Simulation summary

PBEsol on rescaled r²SCAN geometries predicts that a freestanding 1.11 nm thick membrane with (0001) surface orientation, made of MoP in P-6m2 (7-atomic-layer slab, Mo termination on both surfaces, 300 K, current ∥ [1-100]) (remark: not checked against measurements) has a ballistic electrical conductance per unit transverse length of 9.94 G₀/nm, a ballistic conductance per unit cross-sectional area of 0.697 ×10¹⁵ S/m², a specific ballistic conductance (G/A) divided by its bulk value of 1.12 and a CRTA conductivity divided by the bulk value at identical τ of 0.564.